According to r2SCAN, from the optical spectrum, TiB4 in Immm has a free-carrier plasma frequency ωp of 4.28 eV.
According to r2SCAN, for the best-conducting or the mean polarisation, lanthanum tantalum oxide (LaTa2O6) in P4/mmm has an energy ħω_pl of the lowest plasma resonance (highest-conductivity or mean polarisation) of 1.85 eV.
According to r2SCAN+U, a (213)-oriented surface of copper rhenium oxide (CuReO4) in I-4 has a surface energy γ of 0.17 J m-2.
According to r2SCAN+D4, vanadium tungsten boride (VW2B3) in Cmcm has a ρ_calc of 12.71 g/cm³, an E_compound − E_competing phases of -3 meV atom⁻¹ and a DOS at EF of 0.40 per eV per atom.
At the derived from HSE06 and from r2SCAN's bands fitted to HSE06's (with spin-orbit coupling) level, mercury zinc gallium oxide (HgZnGa4O8) in F-43m (temperature: 300, bands: hse06, carriers: electrons, doping: 19) shows a theoretical E_gap with SO coupling of 2.84 eV.
At the r2SCAN level, Cu2BeSiS4 in I-4 shows a volume of 16.6 Å^3/atom.
According to perturbation theory (r2SCAN), InS in Pnnm (temperature: 600, bands: hse06, carriers: electrons, doping: 19) has an ion-clamped dielectric constant passed to AMSET of 7.8.
According to r2SCAN, lead manganese oxide (Pb9Mn3O16) in P-4n2 has a bulk elastic modulus of 65 GPa.